First-principles data

Calculations on the band of the Si-H stretch of SiH bonded to two Ge and Si (one mode per cell) at the reacting site after the step AsH3(g) → AsH2* + H* (at the two atoms of one dimer (bare Si and bare Si)) on Si0.25Ge0.75(001)-2×1 (clean) (simulation cell of 2.5 nm²) with r²SCAN+rVV10 (remark: the product may have lower forms) yield a mean length of the stretching bonds of 1.492 Å and a Cartesian force constant between the bond's two atoms (along the bond) of 16.3 eV/Å².
With rev-vdW-DF2, we obtain for the band of the antisymmetric C-H stretch of CH2 bonded to two C (2 modes per cell) at the reacting site after the step O-H* + SiMe3(NC4H8) → O-SiMe2(NC4H8)* + CH4 on amorphous SiO2 with a surface OH density of 4.1 nm⁻² (simulation cell of 1.5 nm²) (remark: one small patch, and a learned potential made the glass; the product may have lower forms) a mean length of the stretching bonds of 1.101 Å.
Calculations on the band of the N-H stretch of weakly hydrogen-bonded NH bonded to two Si (2 modes per cell) at the reacting site before the step N-H* + SiHCl3 → N-SiHCl2* + HCl on (0001) surface of β-Si3N4 bearing 6.0 NH2 and 6.0 NH per square nanometer (simulation cell of 1.5 nm²) with GGA-PBEsol yield a mean length of the stretching bonds of 1.040 Å.
With GGA-PBEsol, we obtain for the band of the O-H stretch of OH bonded to two Hf (one mode per cell) at the reacting site before the step O-MoF5* + H2O → O-MoF4(OH)* + HF (earlier: MoF6 binds at O-H and loses F as HF) on hydroxylated monoclinic HfO2(-111) slab carrying 2.3 bridging and 2.3 terminal OH groups per square nanometer (simulation cell of 1.3 nm²) (remark: other bonds also changed, which the equation doesn't show) a mean length of the stretching bonds of 0.970 Å.
Calculations on the band of the symmetric Si-Cl stretch of Cl bonded to Si (mixed with the Si-Si stretch of SiH bonded to two Cl and Si; one mode per cell) at the reacting site after the step SiHCl3(g) → SiHCl2* + Cl* (at two neighbouring top atoms (bare Si and bare Si)) on Si(111) with adsorbed H covering the rest of the surface (simulation cell of 1.2 nm²) with GGA-PBEsol (remark: the product may have lower forms) yield a mean length of the stretching bonds of 2.058 Å.
Calculations on the band of the symmetric C-H stretch of CH3 bonded to Al (one mode per cell) at the reacting site before the step AlMe2* → AlMe* + Me* (earlier: AlMe3 monomer dissociates at its bond to Me) on pristine Ru(0001) slab (simulation cell of 1.0 nm²) with GGA-PBEsol (remark: one Me had left the Al atom beforehand, which the equation doesn't show; other bonds also changed, which the equation doesn't show) yield a mean length of the stretching bonds of 1.103 Å.
Calculations on the band of the free N-H stretch of hydrogen-bonded NH2 bonded to Al (one mode per cell) at the reacting site before the step N-H* + N-Hf(NH2)3* → (N)2Hf(NH2)2* + NH3 (earlier: HfCl4 binds at N-H and loses Cl as HCl, then NH3 replaces the grafted group's Cl with NH2, releasing HCl (three times)) on AlN(10-10) surface with each top-layer Al capped by one NH2 and each top-layer N by one H (simulation cell of 0.9 nm²) with rev-vdW-DF2 yield a mean length of the stretching bonds of 1.019 Å.
Calculations on the band of the symmetric C-H stretch of CH3 bonded to N (2 modes per cell) at the reacting site after the step SiMe3(NMe2) → SiMe3* + NMe2* on pristine Cu(110) slab (simulation cell of 1.1 nm²) with r²SCAN+rVV10 (remark: the product may have lower forms) yield a mean length of the stretching bonds of 1.099 Å and a Cartesian force constant between the bond's two atoms (along the bond) of 27.7 eV/Å².
Calculations on the band of the symmetric Si-O stretch of O bonded to Ga and Si (mixed with the Ga-O stretch of O bonded to Ga and Si; one mode per cell) at the reacting site after the step O-H* + O-SiH2(NEt2)* → (O)2SiH2* + HNEt2 (earlier: SiH2(NEt2)2 binds at O-H and loses NEt2 as HNEt2) on amorphous InGaZnO4 with a surface OH density of 6.9 nm⁻² (simulation cell of 1.2 nm²) with r²SCAN+rVV10 (remark: one small patch, and a learned potential made the glass; the product may have lower forms) yield a mean length of the stretching bonds of 1.628 Å, a Cartesian force constant between the bond's two atoms (along the bond) of 26.5 eV/Å² and a share of the named motion in the band of 57 %.
Calculations on the band of the Ir-H stretch of IrH bonded to 9 Ir (one mode per cell) at the reacting site before the step Cl* + H* → HCl (earlier: HCl dissociates at a bond to H) on pristine Ir(111) slab (simulation cell of 1.0 nm²) with GGA-PBEsol yield a mean length of the stretching bonds of 1.599 Å.
Calculations on the band of the symmetric Mo-N stretch of NH2 bonded to two Mo (one mode per cell) at the reacting site after the step NH3 → NH2* + H* (NH3 dissociates at a bond to H) on pristine Mo(110) slab (simulation cell of 1.1 nm²) with GGA-PBEsol (remark: the product may have lower forms) yield a mean length of the stretching bonds of 2.153 Å.
With GGA-PBEsol, we obtain for the band of the antisymmetric Si-C stretch of CH3 bonded to Si (mixed with the rock of CH3 bonded to Si; 2 modes per cell) at the reacting site after the step Ge-H* + SiMe3(NMe2) → Ge-SiMe3* + HNMe2 on Ge(111) with each topmost Ge atom capped by a single H (simulation cell of 1.2 nm²) (remark: the product may have lower forms) a mean length of the stretching bonds of 1.875 Å.
Calculations on the band of the Al-O stretch of OH bonded to two Al (mixed with the antisymmetric Si-C stretch of CH3 bonded to Si; 2 modes per cell) at the reacting site before the step O-H* + O-SiMe2(NMe2)* → (O)2SiMe2* + HNMe2 (earlier: SiMe2(NMe2)2 binds at O-H and loses NMe2 as HNMe2) on hydroxylated α-Al2O3(0001) with a bridging OH density of 15.3 nm⁻² (simulation cell of 1.4 nm²) with GGA-PBEsol yield a mean length of the stretching bonds of 1.822 Å.
With GGA-PBEsol, we obtain for the band of the symmetric Ti-O stretch of O bonded to three Ti (the lower in wavenumber of 2 such; 7 modes per cell) on TiN(111) with the next N layer sites fully taken by O and one third of the O capped with H (simulation cell of 0.9 nm²) (remark: an idealized termination) a mean length of the stretching bonds of 1.970 Å.
Calculations on the band of the Si-O stretch of OH bonded to Si (mixed with the motion of the slab's own bonds; bend of OH bonded to Si; 7 modes per cell) at the reacting site after the step O-H* + MoO2Cl2 → O-MoO2Cl* + HCl on fully OH-covered Si-face 4H-SiC(0001) surface (one OH on each surface Si) (simulation cell of 1.0 nm²) with GGA-PBEsol (remark: an idealized termination; the product may have lower forms) yield a mean length of the stretching bonds of 1.660 Å.